Simulation summary

With GGA-PBEsol, we obtain for the (11-20) surface of Pt2ZnGe2 (P-3m1) (8.6 Å film) a vacuum work function of 4.55 eV.

Calculations on the (010) face of calcium scandium hafnium arsenide (Ca3Sc2HfAs6) (C2/m) (17.7 Å thick) with GGA-PBEsol yield a vacuum work function of 4.15 eV.

Calculations on the (101) face of intermetallic Sc3Ru2Al (P4/mmm) (6.1 Å thick) with r²SCAN yield a vacuum work function of 3.62 eV.

Calculations on the (11-20) surface of BaPdAgZn (R3m) (4.5 Å film) with HSE yield a vacuum work function of 3.26 eV.

With HSE, we obtain for the (110) surface of Ti4IrAu (P4/mmm) (8.6 Å film) a vacuum work function of 4.06 eV.

Calculations on the (10-10) face of Zr3C2N (P-3m1) (8.5 Å thick) with r²SCAN+SOC yield a vacuum work function of 4.12 eV.

With LDA, we obtain for a sheet of TiSe2 (R-3m) (3 layers) (remark: doubtful) a vacuum work function of 5.62 eV.

With mBEEF, we obtain for the (101) surface of Ga6Sn (P4/nbm) (11.8 Å film) (remark: doubtful) a vacuum work function of 4.34 eV.

With GGA-PBEsol, we obtain for the (10-10) face of manganese germanide (Mn2Ge) (P-62m) (22.3 Å thick) a vacuum work function of 4.32 eV.

Calculations on the (11-20) face of intermetallic NiAuAgIn2 (P3m1) (6.6 Å thick) with HISS yield a vacuum work function of 4.45 eV.

Calculations on the (100) face of intermetallic MgRu2Sn2 (P4/mbm) (11.2 Å thick) with HSE yield a vacuum work function of 4.42 eV.

Calculations on the (10-10) surface of Ba2LaAg6 (P6/mmm) (7.2 Å film) with HSE yield a vacuum work function of 2.79 eV.

With GGA-PBEsol, we obtain for the (0001) face of intermetallic Co3Ni2 (R-3m) (10.0 Å thick) a vacuum work function of 5.10 eV.

Calculations on the (100) surface of Mg2Rh2Si (P4/mbm) (6.1 Å film) with r²SCAN+SOC yield a vacuum work function of 3.74 eV.

With r²SCAN+rVV10, we obtain for a sheet of AuSb2S2 (P21/m) (2 layers) (remark: doubtful) a vacuum work function of 5.29 eV.

Calculations on the (100) face of intermetallic YCu2Ga2 (P4/nmm) (4.0 Å thick) with LDA yield a vacuum work function of 4.37 eV.